When TaRuB (Pmma) is calculated with r²SCAN, the colour CIELAB (L*) is 79, the colour CIELAB (a*) is 0.00, the colour CIELAB (b*) is 0.00 and the colour CIELAB (C*) is 0.00.
When Y₃SeS₂ (P3̄m1) is calculated with r²SCAN, the colour CIELAB (L*) is 87, the colour CIELAB (a*) is -3, the colour CIELAB (b*) is 34 and the colour CIELAB (C*) is 34.
We ran r²SCAN on HfNi₄Al (F4̄3m) and found that its colour CIELAB (L*) is 78, its colour CIELAB (a*) is 1, its colour CIELAB (b*) is 0.00 and its colour CIELAB (C*) is 1.
When Sc₆SnP₂S₃ (C2/m) is calculated with r²SCAN, the colour CIELAB (L*) is 67, the colour CIELAB (a*) is 0.00, the colour CIELAB (b*) is 3 and the colour CIELAB (C*) is 3.
We ran r²SCAN on ZnGa7 (Fm-3m) and found that its colour CIELAB (L*) is 98, its colour CIELAB (a*) is 0.00, its colour CIELAB (b*) is 0.00 and its colour CIELAB (C*) is 0.00.
We ran r²SCAN on ordered Ta₁.₅Nb₀.₅CAs (P3m1) and found that its colour CIELAB (L*) is 78, its colour CIELAB (a*) is 0.00, its colour CIELAB (b*) is 7 and its colour CIELAB (C*) is 7.
We ran r²SCAN on Mn₂IrSi (F4̄3m) and found that its colour CIELAB (L*) is 76, its colour CIELAB (a*) is -3, its colour CIELAB (b*) is 3 and its colour CIELAB (C*) is 4.
When Pd₃Cu₃In₂ (Pmmm) is calculated with r²SCAN, the colour CIELAB (L*) is 82, the colour CIELAB (a*) is 1, the colour CIELAB (b*) is 6 and the colour CIELAB (C*) is 6.
We ran r²SCAN on Y4NiCu3 (Pm) and found that its colour CIELAB (L*) is 79, its colour CIELAB (a*) is 1, its colour CIELAB (b*) is 5 and its colour CIELAB (C*) is 5.
We ran r²SCAN on Sc3IrGa5 (P-62m) and found that its colour CIELAB (L*) is 78, its colour CIELAB (a*) is -4, its colour CIELAB (b*) is 3 and its colour CIELAB (C*) is 5.
We ran r²SCAN on TaW₇ (Im3̄m) and found that its colour CIELAB (L*) is 79, its colour CIELAB (a*) is 2, its colour CIELAB (b*) is 2 and its colour CIELAB (C*) is 3.
We ran r²SCAN on Sr₂Pd₃In₂ (C2/m) and found that its colour CIELAB (L*) is 77, its colour CIELAB (a*) is 4, its colour CIELAB (b*) is 2 and its colour CIELAB (C*) is 5.
When YZrZn₃ (Cmcm) is calculated with r²SCAN, the colour CIELAB (L*) is 74, the colour CIELAB (a*) is 6, the colour CIELAB (b*) is 10 and the colour CIELAB (C*) is 12.
When Y₆GeAs₂Te₃ (C2/m) is calculated with r2SCAN+rVV10, the colour CIELAB (L*) is 62, the colour CIELAB (a*) is 0.00, the colour CIELAB (b*) is -1 and the colour CIELAB (C*) is 1.
When La₄Pd (I4/m) is calculated with r²SCAN, the colour CIELAB (L*) is 84, the colour CIELAB (a*) is -1, the colour CIELAB (b*) is 6 and the colour CIELAB (C*) is 6.
When TiRh₄ (I4/m) is calculated with r²SCAN, the colour CIELAB (L*) is 88, the colour CIELAB (a*) is 1, the colour CIELAB (b*) is -1 and the colour CIELAB (C*) is 1.
When SrCuGa₃ (I4mm) is calculated with r²SCAN, the colour CIELAB (L*) is 81, the colour CIELAB (a*) is 3, the colour CIELAB (b*) is 5 and the colour CIELAB (C*) is 6.
When Au3Sn4 (C2/m) is calculated with r²SCAN, the colour CIELAB (L*) is 89, the colour CIELAB (a*) is 1, the colour CIELAB (b*) is 1 and the colour CIELAB (C*) is 1.
When CaCu₃In₂ (Cmcm) is calculated with r²SCAN, the colour CIELAB (L*) is 86, the colour CIELAB (a*) is -2, the colour CIELAB (b*) is 2 and the colour CIELAB (C*) is 3.
We ran r²SCAN on Hf₅Zn₄Al (P4/mmm) and found that its colour CIELAB (L*) is 80, its colour CIELAB (a*) is -1, its colour CIELAB (b*) is 0.00 and its colour CIELAB (C*) is 1.
When La₃Si₂ (Immm) is calculated with r²SCAN, the colour CIELAB (L*) is 75, the colour CIELAB (a*) is 2, the colour CIELAB (b*) is 3 and the colour CIELAB (C*) is 3.
We ran r²SCAN on SrYIn (P4/nmm) and found that its colour CIELAB (L*) is 72, its colour CIELAB (a*) is -1, its colour CIELAB (b*) is -7 and its colour CIELAB (C*) is 7.
We ran r²SCAN on ordered Ba₀.₅Ca₀.₅Zn₅ (Pmmm) and found that its colour CIELAB (L*) is 85, its colour CIELAB (a*) is -2, its colour CIELAB (b*) is -1 and its colour CIELAB (C*) is 3.
We ran r²SCAN on Cr2Pt8P (P4/mmm) and found that its colour CIELAB (L*) is 82, its colour CIELAB (a*) is 2, its colour CIELAB (b*) is -2 and its colour CIELAB (C*) is 3.